Simulation summary

Calculations on monoclinic thallium neodymium holmium sulfide (Tl3Nd2HoS6) (space group #12) with r2SCAN+rVV10 shifted to the HSE06 gap yield a long-wavelength refractive index of 2.59, an ε_inf of 6.70, an index of refraction at 589 nm of 2.78, an optical anisotropy Δn in the long-wavelength limit of 0.046, a birefringence (λ = 589 nm) of 0.058 and an E_onset (direct absorption, α = 1/μm) of 3.01 eV.

With r2SCAN, we obtain for monoclinic CsGaHP3O10 (space group #13) a theoretical direct band gap of 5.86 eV.

Calculations on monoclinic cesium zinc bromide (CsZnBr3) (space group #12) with r2SCAN+rVV10 shifted to the HSE06 gap yield an E_onset (direct absorption, α = 1/μm) of 5.07 eV, a theoretical absorption threshold measured from the band-gap energy of 0.09 eV, an E_onset (direct absorption, α = 10/μm) of 5.76 eV, a direct absorption coefficient at 589 nm of 0.00 per μm and an ideal solar cell efficiency for a 0.5 μm thick absorber with direct absorption only of 0.0 %.

With r2SCAN, we obtain for Ba9Y2Si6O24 (space group R-3) an average volume of barium atoms by Bader partitioning of 24.1 Å^3, an average volume of yttrium atoms by Bader partitioning of 11.8 Å^3, an average volume of silicon atoms by Bader partitioning of 2.8 Å^3 and an average volume of oxygen atoms by Bader partitioning of 16.2 Å^3.

Calculations on SnGeSe2 (space group R3m) with r2SCAN+rVV10 yield an average volume of tin atoms by Bader partitioning of 27.3 Å^3, an average volume of germanium atoms by Bader partitioning of 19.5 Å^3 and an average volume of selenium atoms by Bader partitioning of 29.7 Å^3.

Calculations on K2Cr2O7 (space group P-1) with r2SCAN yield a conduction-band density-of-states effective mass of 20 m_e, a conduction-band effective DOS at 300 K of 2.3e+21 cm⁻³, an energy offset of the second conduction band from the first of 0.00 eV, a m_h* of 35 m_e, a m*_DOS,h of 16 m_e and a 300 K effective density of valence-band states N_V of 1.5e+21 cm⁻³.

With r2SCAN, we obtain for Au2InAl (space group R-3m) a ΔE_f of -0.23 eV/atom.

With r2SCAN, we obtain for Ti6InSb (space group Amm2) a DOS(E_F) (with SOC) of 0.59 per eV per atom.

With r2SCAN, we obtain for AlAsO4 (space group P21) a m_e* at 13° from a of 0.58 m_e and a m_e* perpendicular to that axis of 0.55 m_e.

With r2SCAN, we obtain for triclinic K2SrTh2Mo6O24 (space group #2) an average volume of potassium atoms by Bader partitioning of 19.4 Å^3, an average volume of strontium atoms by Bader partitioning of 16.9 Å^3, an average volume of thorium atoms by Bader partitioning of 17.2 Å^3, an average volume of molybdenum atoms by Bader partitioning of 9.0 Å^3 and an average volume of oxygen atoms by Bader partitioning of 14.7 Å^3.

With r2SCAN with spin–orbit coupling, we obtain for orthorhombic lanthanum manganese nitride (LaMnN2) (space group #59) a MAE/V of 0.18 MJ/m³ and an anisotropy energy E_ani of 0.062 meV per magnetic atom.

Calculations on monoclinic intermetallic SrCu2 (space group #12) with r2SCAN yield a width of the energy range where the principal components of Re ε differ in sign of 0.00 eV and an average interband ε₂ between 800 and 2500 nm of 31.